r²SCAN+rVV10 predicts that HfCl4 adsorbed on a full inhibitor layer of ethanethiol (bound by EtSH + OH* → C2H5S* + H2O; 3.3 per nm²), less one molecule per cell, on amorphous HfO2 with 6.7 OH per nm² (1.19 nm² cell) (remark: one patch of a glass that a learned potential made) has a shortest distance from the molecule's Cl to the surface's Hf of 2.78 Å, a shortest distance from the molecule's Hf to the surface's O of 2.11 Å, a height of the precursor's Hf above the undisturbed layer's top heavy atom of -2.4 Å and a net Bader charge of the adsorbed molecule of -0.13 e.